Computed values

Task: estimate the r2SCAN+D4 result for β-YSF.
Answer: magnetization M 0.00 μ_B/atom

Q: What does r²SCAN give for HfTa3Ga2 (space group P-6m2, hexagonal)?
A: The magnetization M is 0.00 μ_B/atom.

Q: What does r²SCAN give for Hf2CoAl3 (space group P63/mmc)?
A: The magnetization M is 0.28 μ_B/atom.

Q: What does r²SCAN give for VFe4Co (space group P4/mmm, tetragonal)?
A: The magnetization M is 1.74 μ_B/atom.

Task: estimate the r²SCAN result for MgZr3O (space group Cmcm, orthorhombic).
Answer: magnetization M 0.00 μ_B/atom

Q: What does r²SCAN give for ScTi2N3 (space group I4/mmm, tetragonal)?
A: The magnetization M is 0.00 μ_B/atom.

Task: estimate the r2SCAN+rVV10 result for CaPdSn (space group Pnma, orthorhombic).
Answer: magnetization M 0.00 μ_B/atom

Q: What does r²SCAN give for Ca3AlSb3 (space group Pnma)?
A: The magnetization M is 0.00 μ_B/atom.

Q: What does r²SCAN give for mullite-type YMn2O5?
A: The magnetization M is 0.00 μ_B/atom.

Task: estimate the r²SCAN result for Ni3Zn5 (space group Cmmm, orthorhombic).
Answer: magnetization M 0.00 μ_B/atom

Task: estimate the r²SCAN result for BaSiN2 (space group Cmce).
Answer: magnetization M 0.00 μ_B/atom

Q: What does r²SCAN give for Sr3Al2N4 (space group Pnna, orthorhombic)?
A: The magnetization M is 0.00 μ_B/atom.

Q: What does optB86b-vdW give for 3R-CaSi2 (space group R-3m, rhombohedral)?
A: The magnetization M is 0.00 μ_B/atom.

Task: estimate the r²SCAN result for Ag2TiIn (space group Fm-3m, cubic).
Answer: magnetization M 0.00 μ_B/atom

Q: What does r²SCAN give for MgAl2SiN4 (space group I-42m)?
A: The magnetization M is 0.00 μ_B/atom.

Task: estimate the r2SCAN+rVV10 result for Y2CuGe3 (space group P6/mmm, hexagonal).
Answer: magnetization M 0.00 μ_B/atom

Q: What does optB86b-vdW give for Ca2In2S5 (space group P-3m1)?
A: The magnetization M is 0.00 μ_B/atom.

Q: What does HSE06 give for Sr4As2O (space group I4/mmm, tetragonal)?
A: The magnetization M is 0.00 μ_B/atom.

Q: What does r²SCAN give for SrNi2Ir3 (space group P6/mmm)?
A: The magnetization M is 0.00 μ_B/atom.

Task: estimate the r²SCAN result for SrMgZnSn2 (space group P4/nmm, tetragonal).
Answer: magnetization M 0.00 μ_B/atom

Q: What does r²SCAN give for Sc2OSe2 (space group P21/c)?
A: The magnetization M is 0.00 μ_B/atom.

Task: estimate the r2SCAN+U result for SrV4O10 (space group P-1, triclinic) (remark: the magnetic order is undecided).
Answer: magnetization M 0.13 μ_B/atom

Q: What does r²SCAN give for B2 ScMg (space group Pm-3m, cubic) (remark: the magnetic order is undecided)?
A: The magnetization M is 0.00 μ_B/atom.

Task: estimate the HSE06 result for KNaTeO3 (space group P-3).
Answer: magnetization M 0.00 μ_B/atom

Q: What does r²SCAN give for zircon-type HfSiO4?
A: The magnetization M is 0.00 μ_B/atom.

Q: What does r2SCAN+rVV10 give for Y2CoSi2 (space group C2/m, monoclinic)?
A: The magnetization M is 0.26 μ_B/atom.

Q: What does r²SCAN give for Hf2CdC (space group Cmcm, orthorhombic)?
A: The magnetization M is 0.00 μ_B/atom.

Q: What does r2SCANh give for Mg2CdSe3 (space group Cc)?
A: The magnetization M is 0.00 μ_B/atom.

Q: What does r²SCAN give for CaNi4P2 (space group P4_2/mnm, tetragonal)?
A: The magnetization M is 0.00 μ_B/atom.

Q: What does HSE06 give for Th2(CN2)N2 (space group P-3m1, trigonal)?
A: The magnetization M is 0.00 μ_B/atom.

Task: estimate the r2SCAN+rVV10 result for wurtsalt ZnZrN2.
Answer: magnetization M 0.00 μ_B/atom

Task: estimate the r²SCAN result for Ba3Sn2O7 (space group I4/mmm).
Answer: magnetization M 0.00 μ_B/atom